{"compound": "AuCaF5", "space_group": "P-1", "system": "(001)-plane biaxial strain: +0.5%", "method": "PBEsol", "remark": "without LO-TO splitting", "highest-frequency Γ mode without LO–TO splitting [cm^-1]": 598}
{"compound": "AgCs2F3", "space_group": "Immm", "method": "r2SCAN", "remark": "without LO-TO splitting", "highest-frequency Γ mode without LO–TO splitting [cm^-1]": 236}
{"compound": "AlBaLiSb2", "space_group": "I-4m2", "method": "PET-OMat-S (machine-learned potential)", "remark": "without LO-TO splitting", "highest-frequency Γ mode without LO–TO splitting [cm^-1]": 328}
{"compound": "ordered Sc0.4In0.4Ga0.2N", "space_group": "C2/m", "method": "PBEsol", "remark": "without LO-TO splitting", "highest-frequency Γ mode without LO–TO splitting [cm^-1]": 599}